With r2SCAN, we obtain for the (101) surface of K2PO3F (Pnma) (outermost layer F, subsurface F, from the bulk band edges) an ionisation energy of 6.28 eV.

With r2SCAN with HSE06 band edges, we obtain for a Pd self-interstitial in Pd3Nb2Se8 (Pbam) (at the defect's most favorable μ limit) (remark: further charges may be stable) a formation energy with the Fermi level at midgap of 0.52 eV.

With r2SCAN with HSE06 band edges, we obtain for a substitutional Se impurity at the S site in RuPS (P2_1/c) (at the defect's most favorable μ limit) a defect formation energy of the 0 charge state for EF at the valence band edge of 0.63 eV, a defect formation energy of the -1 charge state for EF at the valence band edge of 2.16 eV and a defect formation energy of the -2 charge state for EF at the valence band edge of 3.62 eV.

With r2SCAN, we obtain for Sn3GeO8 (Immm) a computed lowest direct bandgap including spin-orbit interaction of 1.78 eV.

Calculations on an O self-interstitial in TeSeO4 (Cc) with r2SCAN with HSE06 band edges (remark: further charges may be stable) yield an E(−2/0) - E_VBM of 1.54 eV and an E_CBM - E(−2/0) of 2.65 eV.

Calculations on a substitutional C impurity at the O site in DyOF (R-3m) with HSE06 (remark: further charges may be stable; 4f levels left out) yield an E(−1/0) - E_VBM of 3.54 eV, an E_CBM - E(−1/0) of 3.13 eV, an E(−2/−1) - E_VBM of 4.26 eV and an E_CBM - E(−2/−1) of 2.40 eV.

With r2SCAN, we obtain for the (10-1) surface of two-layer pseudowollastonite (CaSiO3) (C2/c) (outermost layer O, subsurface Ca) an outward relaxation of surface O atoms relative to the slab center of -0.16 Å.

Calculations on Pb2Na2O3 (C2/m) with r2SCAN+rVV10 yield a volume per atom of 17.5 Å3/atom.

Calculations on the (001) surface of double perovskite SmSr2SbO6 (outermost layer O, subsurface 2 Sr and, on the other side, outermost layer 2 O, subsurface SmSb) with r2SCAN yield a γ_avg of 1.17 J m⁻², an ESS − EV (filled surface states) of 0.55 eV, a bulk CBM minus lowest unoccupied surface-state energy of 1.17 eV and an isotropic part of the mean tensile surface stress of 0.9 N/m.

Calculations on the (11-1) surface of Ca3La2Si4 (P21/c) (ending in half a plane of Ca over La, from the bulk band edges) with r2SCAN yield an ionisation energy of 2.51 eV.

Calculations on a Si self-interstitial in open-framework Si (Si24) (Cmcm) with r2SCAN with HSE06 band edges yield a zero-phonon line for electron capture in charge state +1 of 0.60 eV, a reorganisation energy λ for electron capture by a centre of charge +1 of 0.09 eV, an emission peak energy for radiative electron capture in charge state +1 of 0.50 eV and a photoluminescence linewidth at room temperature for recombination of a conduction-band electron with the defect in charge state +1 of 0.18 eV.

Calculations on MoLa6O12 (R-3) with r2SCAN with HSE06 band edges (remark: only lower bounds) yield a p-type pinning level above the valence band edge of 1.35 eV and an EC − EF at the n-type dopability limit of 0.69 eV.

With r2SCAN, we obtain for the (010) surface of Ga3LaSr (Cmcm) (outermost layer Sr, subsurface Ga) an outward relaxation of surface Sr atoms relative to the slab center of 0.00 Å.

With r2SCAN, we obtain for the (10-10) surface of Cr5Si3B (P6_3/mcm) (outermost layer Si, subsurface Cr) a local magnetic moment of the topmost Cr atoms of 1.51 μ_B.

Calculations on the (10-11) surface of MoCr2Sr3O9 (P-3m1) (outermost layer a half layer of SrO, subsurface CrO2, SrO and MoO2) with r2SCAN+U yield a surface energy of 1.46 J m⁻².

Calculations on a random alloy of Cd0.25Mg0.75GeAs2 (I-42d) with HSE06 yield a computed VBM–CBM gap of 1.29 eV.